First-principles data

formula, space group, method, result
ZnMnF₄, "P2₁/c, no. 14", r2SCAN+U, NN Zn–F separation 2.02 Å; NN Mn–F separation 2.09 Å
RbYTe₂, "P6₃/mmc, no. 194", r2SCAN+rVV10, NN Y–Te separation 3.10 Å; NN Rb–Te separation 3.61 Å
SrVSiO₅, "C2/c, no. 15", r2SCAN+U, NN Si–O separation 1.64 Å; NN V–O separation 1.81 Å; NN Sr–O separation 2.48 Å
CuCr₂O₆, "P1̄, no. 2", r2SCAN+U, NN Cr–O separation 1.61 Å; NN Cu–O separation 1.93 Å
elpasolite K₂NaScF₆, -, DFT-r2SCAN, NN Sc–F separation 2.01 Å; NN Na–F separation 2.21 Å; NN K–F separation 2.98 Å
6H-strontium manganite, -, r2SCAN+U, NN Mn–O separation 1.88 Å; NN Sr–O separation 2.72 Å
SrB₂Se₆, "Cmc2₁, no. 36", r2SCAN+rVV10, NN B–Se separation 2.02 Å; NN Sr–Se separation 3.16 Å
olivine LiScGeO₄, -, DFT-r2SCAN, NN Ge–O separation 1.73 Å; NN Sc–O separation 2.06 Å; NN Li–O separation 2.08 Å
Sr₂NbVO₆, "I4/m, no. 87", r2SCAN+U, NN Nb–O separation 1.98 Å; NN V–O separation 1.98 Å; NN Sr–O separation 2.63 Å
Ca₅Se₄S, "Immm, no. 71", r2SCAN+rVV10, NN Ca–S separation 2.87 Å; NN Ca–Se separation 2.92 Å
RbBiS2, R-3m, r2SCAN+rVV10, NN Bi–S separation 2.85 Å; NN Rb–S separation 3.30 Å
RbVO₂(SO₄)·3H₂O, "P2₁, no. 4", DFT-r2SCAN, NN H–O separation 0.97 Å; NN S–O separation 1.45 Å; NN V–O separation 1.61 Å; NN Rb–O separation 2.89 Å
Cu₃VSe₂S₂, "Cmm2, no. 35", DFT-r2SCAN, NN V–S separation 2.21 Å; NN Cu–S separation 2.27 Å; NN V–Se separation 2.34 Å
Mg₂SeS, "I4̄2d, no. 122", DFT-r2SCAN, NN Mg–S separation 2.46 Å; NN Mg–Se separation 2.57 Å
SnB₂S₄, "Cccm, no. 66", DFT-r2SCAN, NN B–S separation 1.92 Å; NN Sn–S separation 3.02 Å
BiWO₄, "Cmcm, no. 63", r2SCAN+U, NN W–O separation 1.89 Å; NN Bi–O separation 2.25 Å
Ca2BiVO6, Cmc21, DFT-r2SCAN, NN V–O separation 1.71 Å; NN Bi–O separation 2.20 Å; NN Ca–O separation 2.29 Å
CsYbS₂, "R3̄m, no. 166", r2SCAN+rVV10, NN Yb–S separation 2.73 Å; NN Cs–S separation 3.45 Å
alphaII-vanadyl phosphate, -, r2SCAN+rVV10, NN P–O separation 1.53 Å; NN V–O separation 1.58 Å
Ag₂CdGeS₄, "Pna2₁, no. 33", DFT-r2SCAN, NN Ge–S separation 2.22 Å; NN Ag–S separation 2.52 Å; NN Cd–S separation 2.53 Å
Ba2SrO3, P-3m1, DFT-r2SCAN, NN Sr–O separation 2.64 Å; NN Ba–O separation 2.74 Å
Ag₂Mg₂F₇, "Fd3̄m, no. 227", DFT-r2SCAN, NN Mg–F separation 1.97 Å; NN Ag–F separation 2.22 Å
Zn₃Al₂S₆, "R3, no. 146", DFT-r2SCAN, NN Zn–S separation 2.25 Å; NN Al–S separation 2.26 Å
Mn₃PSe₈, "R3̄m, no. 166", r2SCAN+rVV10, NN Mn–Se separation 2.46 Å; NN P–Se separation 2.46 Å
BiMnS₂Br, "C2/m, no. 12", DFT-r2SCAN, NN Mn–S separation 2.52 Å; NN Bi–S separation 2.60 Å; NN Mn–Br separation 2.69 Å
CsGdZnTe3, Cmcm, r2SCAN+rVV10, NN Zn–Te separation 2.64 Å; NN Gd–Te separation 3.09 Å; NN Cs–Te separation 3.81 Å
ullmannite-type NiSbSe, -, DFT-r2SCAN, NN Ni–Se separation 2.49 Å; NN Ni–Sb separation 2.57 Å
ZrPd₃Si₃, "Cmcm, no. 63", DFT-r2SCAN, nearest-neighbour Si–Si distance 2.34 Å; NN Pd–Si separation 2.40 Å; NN Zr–Si separation 2.79 Å
double perovskite Ca₂FeTaO₆, -, r2SCAN+U, NN Ta–O separation 1.98 Å; NN Fe–O separation 2.02 Å; NN Ca–O separation 2.33 Å
barium monofluorophosphate, "P2₁/c, no. 14", DFT-r2SCAN, NN P–O separation 1.50 Å; NN P–F separation 1.61 Å; NN Ba–O separation 2.73 Å
ScInSe₃, "Cmc2₁, no. 36", r2SCAN+rVV10, NN In–Se separation 2.59 Å; NN Sc–Se separation 2.65 Å
Y₂AlF₉, "P3̄m1, no. 164", DFT-r2SCAN, NN Al–F separation 1.81 Å; NN Y–F separation 2.15 Å